Ru(0001) (clean surface), reaction HfCp2Me2 → C12H15Hf* + H* (by C-H scission; HfCp2Me2 = bis(cyclopentadienyl)dimethylhafnium) at a full inhibitor layer of pyridine (bound by pyridine → pyridine*; 2.5 per nm²), less one molecule per cell,, 1.57 nm² cell, gas at 10 Pa / transition-state theory on r²SCAN+rVV10 (remark: not checked against measurements; with estimated vibrations) / Arrhenius activation energy at 250 °C, relative to the adsorbed state 0.44 eV / log10 of the pre-exponential factor for the reaction from the adsorbed state in s⁻¹ at 250 °C 13.1 / log10 of the forward rate constant from the adsorbed state (s⁻¹) at 250 °C 8.9 / log k_b (base 10, backward reaction, s⁻¹) at 250 °C 2.9 / log10 of the reactive uptake coefficient at 250 °C 0.0
a-InGaZnO4, Zn atom (neighbours O at 1.93, 1.97, 2.01 and 2.10 Å; nearest metal Zn at 3.05 Å; 4.52 Å from the defect) at an O vacancy holding one H (charge 0; as H on metal; the missing O was bonded to 2 Ga and 1 Zn; nearest metals Ga at 1.9 Å, Zn at 2.5 Å, Ga at 2.9 Å, Ga at 3.0 Å and In at 3.6 Å) / r²SCAN (remark: a learned potential made the glass; this form is never the stable one in HSE06) / spin-up minus spin-down s-electron count in the atomic PAW sphere 0.003 electrons / α minus β p-electron population in the atom's PAW sphere 0.003 electrons / d contribution to the atomic spin moment inside the PAW sphere 0.002 electrons
GaMe3 adsorbed on Si(100)-(2×1), with one OH and one H on each dimer, and every OH on the same side of the row, coverage 0.85 per nm², intact / rev-vdW-DF2//r²SCAN+rVV10 (remark: not checked against measurements) / adsorption energy, negative when adsorption is favourable -0.75 eV
ZrCp(NMe2)3 adsorbed on amorphous SiO2 with 4.1 OH per nm², coverage 0.69 per nm², reacted: ZrC11H24N3 (with H from the surface, on O) / RPBE-D3//r²SCAN+rVV10 (remark: the same calculation in r2SCAN+rVV10 missed its lab check; one small patch, and a learned potential made the glass; the surface is metastable, as it has a lower form; other products may be lower) / adsorption energy with surface reaction, referenced to the gas-phase molecule (exothermic negative) -2.09 eV
bare NiSi(010), in the setting Pnma, whose b is the shortest axis, Ni atom (bonded to 8 C) of intact adsorbed NiCp2, coverage 0.89 per nm² / PBEsol ΔSCF on r²SCAN+rVV10 geometries (remark: its lab check passed, but had no case like this; the thin slab distorts; the surface is metastable, as it has a lower form; partly dissociated, with a bond stretched by over 18%; its calibration, in a metal, may not carry over; a charge-transfer final state, so the main line may lie higher; less sure for a transition metal in a compound) / E_B(Ni 2p3/2) (E_F = 0, calibrated to one experimental line) 853.21 eV
amorphous HfO2 film surface with an areal OH density of 6.7/nm², reaction [C6H6N]* + MoCl5 → Cl* + [C6H6N]MoCl4 at a full inhibitor layer of aniline (bound by aniline + OH* → C6H6N* + H2O; 4.2 per nm²), less one molecule per cell,, 1.19 nm² cell, gas at 10 Pa / transition-state theory on optB88-vdW//r²SCAN+rVV10 (remark: not checked against measurements; in the adsorbed product the ligand only bridges to the surface; one patch of a glass that a learned potential made; with estimated vibrations) / log10 of the site-normalised net rate (s⁻¹) at 250 °C, parallel reactions not considered 4.1 / log10 of the site-normalised net rate (s⁻¹) at 400 °C, parallel reactions not considered 3.8 / log10 of the site-normalised net rate (s⁻¹) at 550 °C, parallel reactions not considered 3.1